Calculated properties

Calculations on atomic N adsorbed on hydroxylated monoclinic HfO2(001), with 7.6 bridging OH per nm² (coverage 0.95 per nm²) with r2SCAN+rVV10 (remark: a bond of the surface opens) yield a Bader net charge on the adsorbed molecule or its fragments of -0.60 e, an adsorbate-induced shift of the vacuum level of 0.00 eV and a modulus of the adsorbate's Hirshfeld-projected spin magnetic moment of 0.51 μ_B.

With rev-vdW-DF2, we obtain for the cyclic adsorbate cyclo[C(C)CCCHCHCH] on a Ru(10-15) slab a net adsorbate charge (Bader partitioning of the electron density) of -1.25 e, a work function change upon adsorption at one adsorbate per 1.35 nm² of -0.41 eV and a highest harmonic vibrational frequency of the adsorbate of 3087 cm^-1.

Calculations on SiHN(C(CH3)(NCH3))(CH3) adsorbed on Si-terminated MnP-type RhSi(011) (axes b < a < c) with rev-vdW-DF2 yield a net adsorbate charge (Bader partitioning of the electron density) of 0.34 e, a work function change upon adsorption at one adsorbate per 1.58 nm² of -1.22 eV and a highest harmonic vibrational frequency of the adsorbate of 3085 cm^-1.

Calculations on Ir(CH3NC(CH2)NCH3)(CO)2 adsorbed on Si-terminated IrSi(011) (axes b < a < c) with rev-vdW-DF2 yield a net adsorbate charge (Bader partitioning of the electron density) of -1.38 e, a work function change upon adsorption at one adsorbate per 1.57 nm² of -0.27 eV and a highest harmonic vibrational frequency of the adsorbate of 3073 cm^-1.

With r2SCAN+rVV10, we obtain for AlCl3* on β-Ga2O3(010) fluorinated with 2.9 on-top and 8.7 bridging F per nm² (coverage 0.73 per nm², intact) (remark: the surface is metastable, as it has a lower form) a Bader net charge on the adsorbed molecule or its fragments of 0.26 e and an adsorbate-induced shift of the vacuum level of -0.32 eV.

With r2SCAN+rVV10, we obtain for freestanding monolayer h-BN with adsorbed MoF6 (coverage 0.74 per nm², intact) a Bader net charge on the adsorbed molecule or its fragments of -0.08 e and an adsorbate-induced shift of the vacuum level of 0.13 eV.

With rev-vdW-DF2, we obtain for the Al[CH3CH(CH2)CH3]3F adsorbate on the Al-terminated Al3Ti(110) slab a net adsorbate charge (Bader partitioning of the electron density) of -1.03 e, a work function change upon adsorption at one adsorbate per 1.87 nm² of 0.17 eV and a highest harmonic vibrational frequency of the adsorbate of 3002 cm^-1.

Calculations on tricarbonyl(2,3-dimethylbutadiene)ruthenium adsorbed on Si(100)-(2×1), with one H on each dimer atom (coverage 0.85 per nm², intact) with r2SCAN+rVV10 yield a Bader net charge on the adsorbed molecule or its fragments of -0.04 e and an adsorbate-induced shift of the vacuum level of -0.27 eV.

With r2SCAN+rVV10, we obtain for MeSH adsorbed on bare CoSi2(111), ending in a Si-Co-Si trilayer (coverage 0.91 per nm², intact) a Bader net charge on the adsorbed molecule or its fragments of 0.09 e and a Δφ upon adsorption of -0.87 eV.

With r2SCAN+rVV10, we obtain for SiH2(NMe2)2 adsorbed on bare TiN(100) (coverage 0.86 per nm², intact) a Bader net charge on the adsorbed molecule or its fragments of 0.10 e and a Δφ upon adsorption of -0.36 eV.

With rev-vdW-DF2, we obtain for Nb(cyclo[CCHCHCHCH]) adsorbed on Si-terminated NbSi2(10-12) a net adsorbate charge (Bader partitioning of the electron density) of -0.09 e, a work function change upon adsorption at one adsorbate per 1.53 nm² of -0.54 eV and a highest harmonic vibrational frequency of the adsorbate of 3144 cm^-1.

Calculations on SiClCH3 adsorbed on Si-terminated hexagonal MoSi2(10-11) with rev-vdW-DF2 yield a net adsorbate charge (Bader partitioning of the electron density) of -0.02 e, a work function change upon adsorption at one adsorbate per 1.07 nm² of -0.17 eV and a highest harmonic vibrational frequency of the adsorbate of 3032 cm^-1.

Calculations on isobutene adsorbed on hydroxylated α-Al2O3(0001), with 15.3 bridging OH per nm² (coverage 0.73 per nm², intact) with r2SCAN+rVV10 yield a Bader net charge on the adsorbed molecule or its fragments of 0.02 e and an adsorbate-induced shift of the vacuum level of -0.02 eV.

With rev-vdW-DF2, we obtain for cyclo[CH(SiI)CHCHCHCH] adsorbed on Sc/Si-terminated ScSi(010) (axes c < a < b) (remark: some starts fell apart, so it may be short-lived) a net adsorbate charge (Bader partitioning of the electron density) of -1.14 e, a work function change upon adsorption at one adsorbate per 1.16 nm² of 1.03 eV and a highest harmonic vibrational frequency of the adsorbate of 3130 cm^-1.

Calculations on SiH(ads) on Ni(111) with rev-vdW-DF2 yield a net adsorbate charge (Bader partitioning of the electron density) of 0.57 e, a work function change upon adsorption at one adsorbate per 0.85 nm² of -0.27 eV and a highest harmonic vibrational frequency of the adsorbate of 2093 cm^-1.

Calculations on PH3 on clean Cu(111) (coverage 1.14 per nm², intact) with r2SCAN+rVV10 yield a Bader net charge on the adsorbed molecule or its fragments of 0.14 e and a Δφ upon adsorption of -0.84 eV.

With rev-vdW-DF2, we obtain for H2 adsorbed on Ir(111) precovered with 2.9 CH2CHCH2 per nm² (1.03 nm² cell) a net adsorbate charge (Bader partitioning of the electron density) of -0.01 e, a work function shift upon adsorption of -0.02 eV and a highest harmonic vibrational frequency of the adsorbate of 4218 cm^-1.

With rev-vdW-DF2, we obtain for MoO2(NH)Br2 bound to the (001) face of β-Mo2N terminated by both molybdenum and nitrogen (remark: some starts fell apart, so it may be short-lived) a net adsorbate charge (Bader partitioning of the electron density) of -1.79 e, a work function change upon adsorption at one adsorbate per 1.08 nm² of 1.11 eV and a highest harmonic vibrational frequency of the adsorbate of 3370 cm^-1.

With rev-vdW-DF2, we obtain for adsorbed CH3CHC on Si-terminated TaSi2(10-12) a net adsorbate charge (Bader partitioning of the electron density) of -1.42 e, a work function change upon adsorption at one adsorbate per 1.53 nm² of -0.29 eV and a highest harmonic vibrational frequency of the adsorbate of 3017 cm^-1.

With rev-vdW-DF2, we obtain for the cyclic adsorbate cyclo[CCH(O)CH2CH2CCHCH2CH] on a Rh(211) slab a net adsorbate charge (Bader partitioning of the electron density) of -0.84 e, a work function change upon adsorption at one adsorbate per 1.07 nm² of -0.71 eV and a highest harmonic vibrational frequency of the adsorbate of 2957 cm^-1.

With rev-vdW-DF2, we obtain for SiBr3 adsorbed on the (131) surface of C54-phase TiSi2 with mixed Si/Ti termination (lattice parameters a < b < c) (remark: some starts fell apart, so it may be short-lived) a net adsorbate charge (Bader partitioning of the electron density) of -0.80 e, a work function change upon adsorption at one adsorbate per 1.11 nm² of 0.48 eV and a highest harmonic vibrational frequency of the adsorbate of 398 cm^-1.

With rev-vdW-DF2, we obtain for B2(ads) on Mo(321) a net adsorbate charge (Bader partitioning of the electron density) of -1.22 e, a work function change upon adsorption at one adsorbate per 1.11 nm² of 0.15 eV and a highest harmonic vibrational frequency of the adsorbate of 678 cm^-1.

With r2SCAN+rVV10, we obtain for thiophene adsorbed on bare RuAl(110) (coverage 1.00 per nm², intact) (remark: at best metastable, as a reacted form is lower in r2SCAN+rVV10) a Bader net charge on the adsorbed molecule or its fragments of -1.07 e and a Δφ upon adsorption of -0.69 eV.

Calculations on atomic I adsorbed on Si-terminated Mo3Si(110) precovered with 8.9 Si per nm² (1.35 nm² cell) with rev-vdW-DF2 yield a net adsorbate charge (Bader partitioning of the electron density) of -0.42 e, a work function shift upon adsorption of 0.02 eV and a highest harmonic vibrational frequency of the adsorbate of 134 cm^-1.